{"compound": "(0 1 0)-oriented Mg2Cd2S3Se surface", "space_group": "#8", "system": "slab thickness = 10.3 Å", "method": "sX-LDA", "IP [eV]": 6.70}
{"compound": "Ag2Ga2SSe3", "space_group": "C2", "system": "(100) surface, 10.9 Å film", "method": "GAM", "IP [eV]": 5.97}
{"compound": "potassium indium bromide K4InBr5", "space_group": "#87", "system": "(0 0 1) surface plane, slab thickness = 13.1 Å", "method": "HSE06", "IP [eV]": 5.50}
{"compound": "WSSe", "space_group": "#62", "system": "sheet, 1L", "method": "r2SCAN+D3(BJ)", "IP [eV]": 5.57}